Calculated properties

## BH3 adsorbed on the clean, buckled-dimer Si(100)-p(2×2) surface, intact molecule, surface coverage 0.85 nm^-2
r²SCAN+rVV10 results
remark: partly dissociated, with a bond stretched by over 18%
shortest bond from adsorbate B to surface Si: 2.03 Å
shortest bond from adsorbate H to surface Si: 1.61 Å
largest change in B-H bond length on adsorption: 0.233 Å

## free-standing (010) slab of monoclinic (P21/c) ZrO2 with 6 cation layers, H2O coverage of 2 per 27 Å² on each side
one-shot HSE06 on r²SCAN+rVV10 orbitals and geometries results
remark: not checked against measurements
energy relative to the bulk monoclinic (P21/c) phase and free H2O at 0 K: -20.3 meV per cation

## a free-standing (011) film of 8 cation layers cut from polar orthorhombic (Pca21) HfO2, polar axis c, with 1 × (NH2⁻ added on the positive face and H⁺ added on the negative face) per 37 Å² cell
r²SCAN+rVV10 results
remark: not checked against measurements; sensitive to the arrangement of H; the k-mesh can miss a band edge
ionisation energy (polarization's positive face): 5.83 eV
ionisation energy (polarization's negative face): 4.87 eV
electron affinity (polarization's positive face): 2.53 eV
electron affinity (polarization's negative face): 1.57 eV
calculated band gap (counting any surface states): 3.30 eV

## hydrogenated amorphous silicon carbon nitride (SiCN:H) with 21 at.% H (model composition Si46N32C26H28), reaction Si-H + NH3 → Si-NH2 + H2 of one molecule with one Si-H bond, at one 1.49 Å bond picked for a low product, with the attacked Si bonded to 1 H, 2 N and 1 C, and the leaving H to 1 Si, with the molecule beside it, before it reacts
r²SCAN+rVV10 results
remark: the glass is a bond-switching model
Bader charge of the attacked Si: 2.88 e
Bader charge of the leaving H: -0.67 e
Bader charge of the molecule's N: -1.20 e
Bader charge of the transferred H: 0.41 e